Computed values

gaseous Zr(CH2SiMe3)Cl3 (name: trichloro(trimethylsilylmethyl)zirconium) was studied in binary-encounter-Bethe (BEB) theory on Hartree-Fock orbitals with an ωB97M-V threshold (remark: not checked against measurements; Hartree-Fock's electronic state may differ from DFT's), where its Maxwellian EII rate coefficient at kT_e = 2 eV equals 4e-16 m³/s, its Maxwellian EII rate coefficient at kT_e = 3 eV equals 4e-15 m³/s, its Maxwellian EII rate coefficient at kT_e = 5 eV equals 3.1e-14 m³/s and its Maxwellian EII rate coefficient at kT_e = 10 eV equals 1.8e-13 m³/s.
Within RPBE + transition-state theory with r²SCAN vibrations, cobalt disilicide in Fm-3m, No. 225 (stoichiometric compound) (remark: the same calculation in r2SCAN missed its lab check on diffusion in compounds; a lower path may exist) is found to have an Arrhenius activation energy of the Si net-transport diffusion coefficient (not the tracer one) at 300 °C of 3.42 eV.
the gas-phase dissociation NiH(acac) → NiH + acac (acac: acetylacetonato) was studied in ωB97M-V//ωB97X-D3(BJ) (remark: not checked against measurements), where its bond dissociation energy at 0 K equals 3.45 eV.
Interstitial helium at an intrinsic stacking fault on the (111) plane of aluminum antimonide in F-43m, No. 216 (charge state 0, relative to its most stable bulk site) was studied in r²SCAN (VASP) (remark: not checked against measurements), where its site energy at 1.6 Å from the fault center toward the cation face, next to 3 Al and 3 Sb equals -0.128 eV, its E_site (1.7 Å from the fault midplane toward the anion face, neighbors: 1 Al + 1 Sb) equals 0.612 eV, its E_site (2.0 Å from the fault midplane toward the anion face, neighbors: 3 Al + 3 Sb) equals -0.131 eV, its site energy at 4.9 Å from the fault center toward the cation face, next to 4 Al equals 0.003 eV, its site energy at 12.1 Å from the fault center toward the cation face, next to 4 Al equals 0.000 eV and its site energy at 12.1 Å from the fault center toward the anion face, next to 4 Sb equals 0.187 eV.